DFT results

When HfMoZr4N6 (space group Pm) is calculated with DFT (r2SCAN) (remark: doubtful: the cell and its end members may not have kept one structure), the mixing energy relative to HfZr2N3 and MoZr2N3 in the P21/m structure is 2.961 meV/atom.